1. Au₆CoPd in Fm-3m: PBEsol formation energy 0.10 eV per atom
2. As₄BaPdTi₂ in Pbcm: r2SCAN formation energy -0.92 eV per atom
3. Fe₆Nb₂Sn₃Ti in Immm: r2SCAN formation energy -0.06 eV per atom
4. ZrTaN3 in Pnma: r2SCAN formation energy -1.50 eV per atom
5. Si3O5NH in Fmm2: r2SCAN+rVV10 formation energy -2.46 eV per atom
6. Fe₃O₆Sc in R-3: HSE06 formation energy -2.22 eV per atom
7. O₂SnSr in P4/nmm: r2SCAN formation energy -2.02 eV per atom
8. MnN₂NbZr in P4/nmm: r2SCAN formation energy -1.23 eV per atom
9. Fe₃Si in Pm-3n: r2SCAN formation energy -0.22 eV per atom [measured: Fe3Si (Fm-3m): formation enthalpy = -93.8 kJ/mol (298 K)]
10. IrO₆YZr in P321: r2SCAN formation energy -2.57 eV per atom
11. MnMo in Cmme: r2SCAN formation energy 0.07 eV per atom
12. Ni₃O₇Pt₂ in P-1: r2SCAN formation energy -0.76 eV per atom
13. RbPbCl3 in Cmcm: r2SCAN+rVV10 formation energy -1.80 eV per atom
14. Mg2SiO4 in Cmc21: r2SCAN formation energy -2.87 eV per atom [measured: Mg2SiO4 (Pnma): formation enthalpy = -2176.9 kJ/mol (single crystal, 298.15 K, HF solution calorimetry)]
15. CuGaO in C2/m: r2SCAN formation energy -1.14 eV per atom
16. Ni2SiO5 in P21/c: r2SCAN+U formation energy -1.65 eV per atom